Relaxed structures from a DFT study of the aqueous cleavage of the Ga-O bond of Ga(OH)2(H2O)-OGa(OH)2(H2O) (a cluster model of Ga2O3) by H3PO4; 3 further explicit waters

They can include metastable forms and fragments. Learned potentials proposed many of the starting structures.

An intermediate (2 Ga, 17 H, 14 O and 1 P atoms, singlet), relaxed in B3LYP-D4 in a continuum of water:
34
pbc="F F F"
O 2.105 1.736 0.63
Ga 0.845 2.377 -0.604
O 0.926 1.462 -2.232
O 0.944 4.204 -0.712
O -0.783 1.756 0.136
Ga -1.04 0.01 1.079
O -1.216 -1.844 1.93
O -2.355 0.706 2.231
O -2.453 -0.426 -0.356
O 1.841 -0.975 -2.031
P 1.582 -1.414 -0.526
O 0.274 -0.755 -0.119
O 1.656 -2.901 -0.426
O 2.756 -0.782 0.337
O -0.689 -3.908 0.408
O -1.529 0.327 -2.72
O 0.544 0.454 2.377
H 2.634 0.213 0.455
H 1.314 1.995 -2.943
H -1.368 -0.426 -3.309
H 0.461 4.542 -1.481
H -1.047 -2.657 1.355
H -2.093 0.631 3.159
H -2.112 -0.181 -1.273
H -2.678 -1.37 -0.394
H 2.805 2.371 0.845
H 1.211 1.009 1.882
H -2.074 -1.972 2.366
H -0.536 -4.716 0.922
H 0.207 -3.63 0.076
H -0.64 0.746 -2.588
H -1.29 2.45 0.584
H 1.541 -0.021 -2.193
H 0.257 0.988 3.135

The products' complex (2 Ga, 17 H, 14 O and 1 P atoms, singlet), relaxed in B3LYP-D4 in a continuum of water:
34
pbc="F F F"
O -0.888 0.286 2.012
Ga 0.509 3.117 -0.254
O 0.728 4.938 -0.045
O 1.805 2.523 -1.467
O -1.224 2.627 -0.746
Ga -1.257 -1.074 0.514
O -2.294 0.329 -0.505
O -0.044 -2.596 1.345
O -2.728 -1.665 1.511
O 2.497 0.073 -1.505
P 1.805 -0.652 -0.295
O 0.297 -0.411 -0.437
O 2.203 -2.098 -0.231
O 2.304 0.063 1.029
O -1.598 -2.424 -1.009
O 0.597 -3.622 -1.828
O 0.826 2.168 1.341
H -0.578 -0.106 2.843
H -0.032 5.339 0.403
H -1.503 3.039 -1.577
H 1.814 0.934 1.206
H 1.675 2.896 -2.352
H 0.088 -2.519 2.304
H -3.037 -2.519 1.178
H 1.27 -3.147 -1.278
H 0.855 -2.641 0.938
H -1.846 1.252 -0.602
H -3.173 0.48 -0.123
H -0.775 -2.904 -1.343
H -1.996 -1.998 -1.785
H 0.641 -4.549 -1.548
H 2.236 1.077 -1.55
H -0.248 1.03 1.784
H 1.07 2.752 2.075

The products' complex (2 Ga, 17 H, 14 O and 1 P atoms, singlet), relaxed in B3LYP-D4 in a continuum of water:
34
pbc="F F F"
O -2.179 -2.323 1.688
Ga -0.689 2.494 -1.794
O 1.067 2.937 -1.302
O -1.75 2.454 -0.267
O -1.406 3.665 -3.025
Ga -0.878 -1.165 1.001
O -0.017 -1.114 2.862
O -1.898 0.533 1.401
O 0.338 -2.829 0.475
O 2.614 1.133 -0.391
P 1.844 -0.237 -0.394
O 1.466 -0.565 -1.896
O 2.712 -1.343 0.131
O 0.546 -0.015 0.393
O -0.722 0.716 -2.427
O -1.69 -1.181 -0.892
O 2.575 -1.534 2.834
H 0.247 -3.562 1.106
H 1.509 3.469 -1.981
H -1.363 -0.441 -1.496
H -1.742 3.296 0.213
H 0.981 -1.266 2.888
H -1.825 1.3 0.718
H 1.297 -2.608 0.431
H 3.081 -0.821 3.253
H -2.893 -2.457 1.048
H 0.64 -0.064 -2.211
H -0.413 -1.763 3.465
H -2.843 0.376 1.55
H -1.04 0.658 -3.341
H -1.531 -2.011 -1.37
H -0.81 3.808 -3.775
H 2.025 1.905 -0.759
H 2.745 -1.444 1.862

The reactants' complex (2 Ga, 17 H, 14 O and 1 P atoms, singlet), relaxed in B3LYP-D4 in a continuum of water:
34
pbc="F F F"
O -0.169 -2.866 0.041
Ga 0.815 -1.657 -0.975
O 2.626 -1.623 -0.577
O -2.323 0.972 -1.221
O 0.102 -0.01 -0.392
Ga -1.52 0.484 0.607
O -0.678 2.382 0.743
O -0.555 -0.132 2.305
O -2.244 -1.421 0.463
O 1.862 1.892 0.377
P 2.681 1.254 1.484
O 3.657 2.334 2.154
O 1.89 0.655 2.613
O 3.697 0.216 0.856
O 0.419 -1.931 -2.765
O -3.068 0.999 1.534
O -2.025 -0.865 -3.062
H -0.269 -3.729 -0.386
H 3.18 -1.875 -1.331
H -2.2 0.276 -1.946
H -3.278 1.132 -1.153
H -0.885 2.823 1.582
H -1.037 0.134 3.104
H -2.882 -1.525 -0.261
H -1.505 -2.105 0.299
H 0.326 2.342 0.68
H 4.205 2.83 1.522
H 0.815 0.661 -0.255
H -2.125 -0.523 -3.963
H 3.266 -0.508 0.27
H 1.067 -1.513 -3.353
H -3.141 1.961 1.61
H 0.402 0.188 2.419
H -1.106 -1.254 -3.023
